Computed values

r2SCAN run on cotunnite HfO2, Sn-on-Hf substitution (Sn_Hf), 1 of 8 replaced (remark: doubtful) finished: substitutional energy = 6.51 eV